Calculated properties

PBEsol run on Pt8Bi2Te (space group P4/mmm), at 1.5 GPa finished: density of states within about 0.4 eV of the Fermi energy = 0.425 states/eV per atom
PBEsol run on orthorhombic IrRu2HfO8 (space group Pmmm, no. 47), +4.5% equibiaxial strain in (100) finished: density of states within about 0.4 eV of the Fermi energy = 0.680 states/eV per atom
LDA run on cubic PbSe (space group Fm-3m, no. 225), constrained to the PbS lattice finished: polycrystalline P-wave velocity = 3.834 km/s, aggregate shear-wave velocity VS = 2.010 km/s, Debye temperature from elastic constants = 229.4 K [measured: unstrained PbSe (Fm-3m): longitudinal speed of sound = 3200 m/s (300 K, ultrasonic pulse-echo), transverse speed of sound = 1750 m/s (300 K, ultrasonic pulse-echo), Debye temperature = 138 K (200 K, calorimetric)]
r2SCAN run on trigonal AlAuO2 (space group P3m1, no. 156) finished: ΔHf = -1.52 eV atom⁻¹
LDA run on beta-MgH2 (space group Pa-3, no. 205) finished: relative energy (rutile phase = 0) = 16.54 meV per atom
PET-OMAD-S (machine-learned potential) run on orthorhombic Li5Cl4Br (space group Immm, no. 71), under 10 GPa finished: atomic volume = 14.0 A^3/atom
PBE run on tetragonal NbAlO4 (space group P-4m2, no. 115) (remark: doubtful) finished: reciprocal of the direction-averaged inverse hole effective mass = 1.064 m0
PET-OMat-S (machine-learned potential) run on Y2CuO4 (space group I4/mmm), at 8 GPa finished: atomic volume = 11.9 A^3/atom
HSEsol run on tetragonal Cd2SSe (space group P4/mmm, no. 123), ε_[001] = +1.6%, uniaxial finished: calculated Eg (direct) = 1.420 eV
rSCAN run on LiPt6Pd (space group P4/mmm), -1% uniaxial strain along [001] finished: calculated band gap = 0.00 eV
PBE+D3(BJ) run on Re2SSe3 (space group P-3m1) finished: density of states within about 0.4 eV of the Fermi energy = 0.666 states/eV per atom, isotropic shear modulus μ (Hill approximation) = 36.55 GPa, Young's modulus (Voigt–Reuss–Hill average) = 89.04 GPa, single-crystal elastic constant C11 = 140.0 GPa, single-crystal elastic constant C12 = -0.32 GPa, single-crystal elastic constant C13 = 32.85 GPa
PET-OMat-S (machine-learned potential) run on NbWV2O8 (space group P2/m), +1% uniaxial strain along [100] (remark: doubtful: it relaxed to a cell whose proportions differ from the given one's by over 8%) finished: elastic strain energy = 0.460 meV per atom, uniaxial stress (tension positive) = 1.286 GPa
PBE run on cubic FeRu (space group Pm-3m, no. 221) finished: Debye temperature from elastic constants = 433.1 K
PBEsol+U run on rhombohedral FeBi2ScO6 (space group R3, no. 146), ε_biax = +2.25% in the (0001) plane, all other strains zero (remark: not the ground state) finished: net magnetic moment μ = 0.50 Bohr magnetons per atom
PBE run on orthorhombic Au2Ag (space group Immm, no. 71) finished: calculated band gap = 0.00 eV
rev-vdW-DF2 run on ε-TaN (space group P-62m, no. 189), +3% equibiaxial strain in (0001) (remark: doubtful: the k-mesh, or the interpolation on it, may be too coarse) finished: density of states within about 0.2 eV of the Fermi energy = 0.100 states/eV per atom
r2SCAN run on monoclinic NbTaLuLaO8 (space group P2, no. 3), +2% equibiaxial strain in (010) finished: maximum distance from Nb to its first-shell neighbors = 1.976 Å, strain perpendicular to the (010) plane = -2.161 %
PBE run on tetragonal Zr2Sr3S4Te3 (space group I4mm, no. 107) finished: mass density = 4.275 g/cm3, nearest-neighbor distance averaged over all atoms = 2.723 Å, unit-cell parameter a = 5.014 Å, cell parameter along the c axis = 29.55 Å, d_avg (Sr site to first-shell neighbours) = 3.472 Å
SevenNet-0 (machine-learned potential) run on tetragonal Pb3GeS4 (space group P4/mmm, no. 123) finished: bulk modulus = 47 GPa
r2SCAN run on orthorhombic Sn2NiCu5 (space group Amm2, no. 38) finished: density of states within about 0.2 eV of the Fermi energy = 0.380 states/eV per atom
PBEsol run on EuFe2As2 (space group I4/mmm) finished: ΔHf = -0.68 eV atom⁻¹
TPSS run on rhombohedral CoMnS2 (space group R-3m, no. 166), uniaxially strained by +2% along [0001], zero transverse strain finished: net magnetic moment μ = 1.42 Bohr magnetons per atom
PBE+D3(BJ) run on ilmenite-type SnCaO3, under 3 GPa (remark: doubtful) finished: reciprocal of the direction-averaged inverse hole effective mass = 2.286 m0
PBE run on rhombohedral MgGeN2 (space group R-3m, no. 166), ε_[0001] = -0.8%, uniaxial finished: lowest optical phonon frequency at Γ (imaginary shown as negative) = 206.7 cm^-1, direction-averaged optical dielectric constant = 6.351, n_avg (long-wavelength limit, mean over directions) = 2.520, birefringence n∥ − n⊥ relative to the optic axis = -0.230